r2SCAN+rVV10 predicts that a single Rh adatom on bare Ge(100), with buckled dimers (p(2×2)) (including any reaction with the surface) (remark: this method missed its lab check; an atom lies within the surface; it reacts with the surface, and a lower structure may well be missing) has an energy released on adsorbing a free atom from vacuum (positive if exothermic) of 6.04 eV.